Computed values

| Formula | Space group | System | Method | WF [eV] |
|---|---|---|---|---|
| Ti3ZrTe4P2 | - | 2D slab | LDA | 5.25 |
| SiTiN2 | R-3m | (11-20) surface, 4.2 Å film | PBE | 3.99 |